Calculated properties

Compound, Symmetry, Case, Method, Remark, Result
a-InGaZnO₄ with OH coverage of 6.9 nm⁻², -, "C atom (in a molecule with no bond to the surface; bonded to O and Mo; one of 6 alike) of intact adsorbed Mo(CO)6, adsorbate coverage of 0.86 per nm²", r²SCAN+rVV10, "one small patch, and a learned potential made the glass; the surface is metastable, as it has a lower form", bond length C-O 1.14 Å; bond length C-Mo 2.05 Å; height above the adsorbate-free surface's top heavy atom 4.1 Å
"Si₀.₅Ge₀.₅(100) surface with OH bound to the Si atom and H to the Ge atom of each dimer, on alternating sides of the row", -, "C atom (in CO; bonded to O, and to Si and Ge of the surface) of reacted CO (inserted into a surface Ge-Si bond), adsorbate coverage of 0.82 per nm²", r²SCAN+rVV10, one random arrangement of the alloy; other products may be lower, bond length C-O 1.22 Å; bond length C-Si (to the surface) 1.94 Å; bond length C-Ge (to the surface) 2.03 Å; height above the adsorbate-free surface's top heavy atom -0.5 Å
alpha-aluminum oxide, -, "Si–C complex (SiAl–CO), q = +2, point group C1", HSE06 at r²SCAN's lattice, -, "bond length C-O (at the defect, 80-site cell, one k-point) 1.527 Å; mean distance from Si to 3 O neighbours (for the defect's Si, 80-site cell, one k-point) 1.779 Å"
monoclinic ZrO2, P21/c, "C on O's site next to Ca on Zr's site, charge -2, at a 3-fold site of O, C1 symmetry", HSE06 at r²SCAN's lattice, -, bond length C-O (at the defect) 1.520 Å
"hydroxylated monoclinic HfO2(-111), with 2.3 terminal OH and 2.3 bridging OH per nm²", -, "C atom (in C10H14IrO4; bonded to O and 2 C; one of 4 alike) of the adsorbed product of the step O-H* + Ir(acac)3 → O-Ir(acac)2* + Hacac, coverage 0.76 per nm²", r²SCAN+rVV10, the product may have lower forms, bond length C-O 1.28 Å; shortest bond length C-C 1.40 Å; longest bond length C-C 1.50 Å; height above the adsorbate-free surface's top heavy atom 2.2 Å
pristine molybdenum (110) substrate, -, "C atom (bonded to O and Co, and to 3 Mo of the surface; one of 2 alike) of intact adsorbed Co(CO)3(NO), adsorbate coverage of 0.89 per nm²", r²SCAN+rVV10, -, bond length C-O 1.33 Å; bond length C-Co 1.84 Å; shortest bond length C-Mo (to the surface) 2.20 Å; longest bond length C-Mo (to the surface) 2.28 Å; height above the adsorbate-free surface's top heavy atom 1.4 Å
pristine platinum (111) substrate, -, "C atom (in CO; bonded to O, and to 3 Pt of the surface) of the adsorbed product of the step Ni(CO)4 → Ni(CO)3* + CO*, adsorbate coverage of 0.94 per nm²", r²SCAN+rVV10, the program warned about the relaxation's electronic state; the product may have lower forms, bond length C-O 1.18 Å; shortest bond length C-Pt (to the surface) 2.08 Å; longest bond length C-Pt (to the surface) 2.10 Å; height above the adsorbate-free surface's top heavy atom 1.4 Å